We ran DFT-HSE06 on Na$_2$TlNbO$_4$(100) [I$\bar{4}$2m] (14.7 Å thick film) and found that its VBM depth below vacuum is 6.8 eV.

We ran DFT-r2SCAN on Pd$_3$AuSn(001) [C2/c] (9.2 Å thick film) and found that its electronic DOS in a window of about ±0.2 eV centered on the Fermi energy is 0.450 states/eV per atom.

When the (110) surface of VRhSb [F-43m] (10.6 Å film) is calculated with DFT-PBEsol, the electronic DOS in a window of about ±0.2 eV centered on the Fermi energy is 0.717 states/eV per atom, the DOS spin polarization near E$_F$ is 79.58 % and the maximum atom-resolved spin moment is 1.870 Bohr magnetons.

When VMo$_2$(010) [Cmcm] (13.0 Å thick film) is calculated with GAM, the E$_{vac}$ − E$_F$ is 4.4 eV.

We ran DFT-r2SCAN on Nb$_{\mathrm{Ge}}$ in zinc metagermanate ilmenite (dopant: Nb, 12.5%) and found that its total spin moment per cell is 0.926 Bohr magnetons and its maximum atom-resolved spin moment is 0.490 Bohr magnetons.

When Ni substituting for Co (next to 10 Co and 2 Hf) in HfCo8 [I4/mmm] (1 in 24) is calculated with DFT-r2SCAN, the energy of substitution is 0.0 eV.

When As$_{\mathrm{Cu}}^{×}$ in UCu$_2$As$_2$ [P$\bar{3}$m1] (30-site supercell, all Δμ = 0 relative to the elemental phases) is calculated with DFT-PBEsol, the E$_{form}$ is 1.5 eV.

We ran DFT-r2SCAN on Y$_{\mathrm{Ta}}$ in body-centered cubic elemental tantalum (dopant: Y, 6.25%) and found that its electronic DOS in a window of about ±0.4 eV centered on the Fermi energy is 1.278 states/eV per atom.

When FrCs$_3$CuBr$_3$ [Amm2] is calculated with DFT-HSE06, the ΔE$_f$ is -1.3 eV per atom.

When Se$_{\mathrm{O}}$ (next to 1 O) in LuO$_2$ [C2/m] (1/16 substitution) is calculated with HSEsol, the theoretical largest gap near E$_F$ is 4.434 eV and the theoretical energy of the lowest unoccupied state relative to the highest occupied state is 4.434 eV.

We ran DFT-PBEsol on a neutral V-on-Rh antisite in V2RhPt [Cmmm] (32-atom cell, from the pure elements) and found that its E$_{form}$ is 1.3 eV.

When Cr substituting for Pt in PtN2 [Pa-3] (1 in 8) is calculated with DFT-PBEsol (remark: doubtful: the moment doesn't fit the electron count, so bands are partly filled on this k-mesh), the total spin moment per cell is 2.633 Bohr magnetons and the maximum atom-resolved spin moment is 2.530 Bohr magnetons.

We ran DFT-r2SCAN on Nb$_{\mathrm{Ti}}^{×}$ in Ti$_2$NbAl$_9$ [I4/mmm] (48-site supercell, all Δμ = 0 relative to the elemental phases) and found that its E$_{form}$ is -0.2 eV.

We ran r²SCAN+D3(BJ) on a free-standing 2D crystal of TiNbSe [P4/nmm] (1 monolayer) and found that its electronic DOS in a window of about ±0.2 eV centered on the Fermi energy is 0.569 states/eV per atom.

We ran DFT-HSE06 on Co$_3$CuAl$_4$(110) [P2/m] (11.5 Å thick film) and found that its theoretical E$_{gap}$ is 0.0 eV.

We ran DFT-PBEsol on Fe6Mn2Co [R-3] and found that its bulk modulus B$_0$ is 233 GPa.

When YMnFeSi$_2$ [I$\bar{4}$m2] is calculated with r²SCAN+SOC, the electronic DOS in a window of about ±0.2 eV centered on the Fermi energy is 0.364 states/eV per atom, the maximum atom-resolved spin moment is 2.782 Bohr magnetons and the largest single-atom μ$_{orb}$ (magnitude) is 0.018 Bohr magnetons.

We ran DFT-PBEsol on Co$_5$Pt$_2$ [C2/m] and found that its polycrystalline longitudinal sound velocity is 5.342 km/s, its transverse elastic wave velocity in the polycrystal is 2.788 km/s and its Debye temperature (elastic) is 406.7 K.

We ran DFT-HSE06 on In$_{\mathrm{Ga}}$ in Ca$_5$Ga$_2$Al [Fmmm] (1/8 substitution) and found that its energy of substitution is 0.2 eV.

We ran optPBE-vdW on V$_{\mathrm{Hf}}^{×}$ (site 3 of 3) in Hf$_5$ZrN$_5$ [C2/m] (33-site supercell, all Δμ = 0 relative to the elemental phases) (remark: doubtful: it includes the strain energy of another functional's geometry) and found that its E$_{form}$ is 2.7 eV.

When VCr [Cmmm] is calculated with mBEEF, the electronic DOS in a window of about ±0.2 eV centered on the Fermi energy is 0.868 states/eV per atom and the avg. Fermi velocity v$_F$ is 4.816 10⁵ m/s.

When uranous-uranic oxide(10$\bar{1}$0) [P$\bar{6}$2m] (11.7 Å thick film) is calculated with DFT-HSE06, the maximum atom-resolved spin moment is 0.850 Bohr magnetons.

When Ba$_4$Bi$_2$S [I4/mmm] is calculated with DFT-PBEsol, the average volume per atom is 43 Å³ per atom.

When Y$_2$IrSi$_2$(010) [C2/m] (8.3 Å thick film) is calculated with vdW-DF-cx, the E$_{vac}$ − E$_F$ is 3.4 eV.

We ran DFT-HSE06 on Cd$_{\mathrm{Zn}}$ (next to 4 Au and 4 Zn) in ZrAuZn$_2$ [F$\bar{4}$3m] (1/16 substitution) (remark: doubtful: it includes the strain energy of another functional's geometry) and found that its energy of substitution is 0.1 eV.

We ran SevenNet-l3i5 (machine-learned potential) on Cu substituting for Ti (15-fold site) in Ti5Si3 [P63/mcm] (1 in 20) and found that its energy of substitution is 1.8 eV.

We ran MS-B86bl on Ag$_{\mathrm{Pd}}$ in MgPd$_2$Au$_5$ [Pbam] (1/8 substitution) (remark: doubtful: it includes the strain energy of another functional's geometry) and found that its energy of substitution is 0.3 eV.

When As$_{\mathrm{Se}}$ (site 1 of 2) in Mo$_2$VSe$_2$Te$_4$ [P3m1] (1/8 substitution) is calculated with r²SCAN+rVV10, the total spin moment per cell is 5 Bohr magnetons and the maximum atom-resolved spin moment is 1.431 Bohr magnetons.

We ran DFT-r2SCAN on Pt$_3$In$_8$Ga [Pm$\bar{3}$m] and found that its average volume per atom is 22 Å³ per atom.

We ran DFT-HSE06 on In$_{\mathrm{Ge}}$ in a sheet of SnGeTe$_3$ (1/6 substitution) and found that its energy of substitution is 0.0 eV.

We ran PET-OMat-S+D3(BJ) (machine-learned potential) on CdHg$_6$SeTe$_2$S$_4$ [Cm] and found that its average volume per atom is 29 Å³ per atom.

We ran HISS on Cl$_{\mathrm{Se}}$ in tetragonal copper cadmium germanium selenide (1/16 substitution) and found that its theoretical energy of the lowest unoccupied state relative to the highest occupied state is 0.793 eV, its total spin moment per cell is 1 Bohr magnetons and its maximum atom-resolved spin moment is 0.221 Bohr magnetons.